* Ge (space group Fd-3m), Si on Ge's site at the extrinsic stacking fault on (111), charge 0, relative to its site in the bulk: r²SCAN (VASP) (remark: not checked against measurements) relative energy of the site with local cubic stacking at a distance of 1.2 Å from the middle of the fault -0.009 eV, site energy at 2.0 Å from the fault center (hexagonal stacking) 0.010 eV, site energy at 4.5 Å from the fault center (hexagonal stacking) 0.010 eV, relative energy of the site with local cubic stacking at a distance of 5.3 Å from the middle of the fault -0.004 eV, relative energy of the site with local cubic stacking at a distance of 8.6 Å from the middle of the fault 0.000 eV